Crystal & Symmetry & Case & Theory & Remark & Result & experiment \\
\hline
monoclinic VIn$_{7}$Cu$_{16}$O$_{32}$ & C2 & - & r2SCAN+U & - & formation energy from the elements -1.15 eV atom⁻¹ & - \\
CaNiGa4 & Cmcm & (100) surface, no spin & r²SCAN & - & electron work function 4.01 eV & - \\
rhombohedral Rh$_{3}$AsSe$_{7}$ & R3 & - & r2SCAN+rVV10 & - & modulus of rigidity (G) 65 GPa; elastic modulus (E) 161 GPa & - \\
triclinic VIr$_{7}$N$_{16}$ & P1 & - & r2SCANh & the magnetic order is undecided & magnetization M 0.00 μB/atom & - \\
CoAsP & P21/c & (100) surface & r²SCAN & - & adsorption energy E$_{ads}$ of H at the r2SCAN level -0.23 eV; r2SCAN E$_{ad}$(NH$_{2}$) 0.14 eV; r2SCAN adsorption energy of H relative to that of NH$_{2}$ -0.38 eV & - \\
ilmenite-type ZnTiO3 & R-3 & (0001) surface & HSE06, as a correction to r2SCAN & - & E$_{vac}$ − E$_{C}$ (HSE06) 2.55 eV; ionization energy (HSE06) 7.33 eV & - \\
FeO & C2/c & - & HSE & - & calculated minimum direct band gap 2.29 eV; density ρ 5.85 g cm⁻³; energy above the convex hull of competing phases -11 meV/atom & FeO (wüstite, Fm-3m): density 5.7 g/cm³ \\
W & Im-3m & - & r²SCAN & - & modulus of rigidity (G) 162 GPa; elastic modulus (E) 417 GPa & shear modulus 160 GPa (298 K, annealed), Young's modulus 415 GPa (bcc) \\
monoclinic Ni$_{5}$O$_{12}$As$_{2}$ & C2/m & - & r²SCAN & - & density ρ 5.27 g cm⁻³; energy above the convex hull of competing phases 39 meV/atom; cohesive energy (E$_{coh}$) 4.47 eV atom⁻¹; density of states at the Fermi level 0.24 per eV per atom & - \\
hexagonal IrMn$_{3}$Hf$_{2}$ & P6$_{3}$/mmc & - & r²SCAN & - & density ρ 12.42 g cm⁻³; energy above the convex hull of competing phases 23 meV/atom; cohesive energy (E$_{coh}$) 5.39 eV atom⁻¹; density of states at the Fermi level 0.68 per eV per atom & - \\
triclinic Ta$_{16}$Ni$_{7}$CuO$_{48}$ & P-1 & - & HSE & - & density ρ 8.43 g cm⁻³; energy above the convex hull of competing phases 3 meV/atom & - \\
monoclinic Ga$_{8}$PtGe$_{3}$Br$_{32}$ & C2/m & - & rev-vdW-DF2 & - & mean atomic volume 32.5 Å3/atom & - \\
monoclinic Cu$_{24}$P$_{7}$NSe$_{16}$S$_{16}$ & Cm & - & r2SCANh & - & mean atomic volume 18.5 Å3/atom & - \\
FeGe2 & I4/mcm & - & r²SCAN & - & magnetization M 0.00 μB/atom & - \\
monoclinic In$_{12}$ScY$_{11}$S$_{36}$ & Pm & - & HSE06+D3 & - & calculated electronic band gap E$_{g}$ with SOC included 3.01 eV; density ρ 3.80 g cm⁻³; energy above the convex hull of competing phases 121 meV/atom & - \\
orthorhombic NiYGe$_{2}$ & Cmcm & (110) surface plane, spin polarization neglected & r²SCAN & - & E$_{surf}$ 1.18 J m-2 & - \\